First-principles data

1. CuBC4N4 in P-43m, Nb_{Cu} defect, substitution level 1/4: HSE06 (remark: doubtful: two programs disagree under PBEsol) substitutional energy 1.50 eV